At the r²SCAN level, CaLa2In (P4/mmm) shows a plasma frequency of 2.87 eV, a rms Fermi velocity of 3.55 ×10⁵ m/s, a resistivity times mean free path of 22.2 ×10⁻¹⁶ Ω m², a lowest plasma frequency of 1.72 eV, a highest plasma frequency of 3.29 eV and a resistivity times mean free path along best axis of 17.4 ×10⁻¹⁶ Ω m².
According to r²SCAN, BaIn₂GaSn (#44) has a plasma frequency of 4.60 eV, a rms Fermi velocity of 9.48 ×10⁵ m/s, a resistivity times mean free path of 23.6 ×10⁻¹⁶ Ω m², a lowest plasma frequency of 1.86 eV, a highest plasma frequency of 6.27 eV and a resistivity times mean free path along best axis of 13.3 ×10⁻¹⁶ Ω m².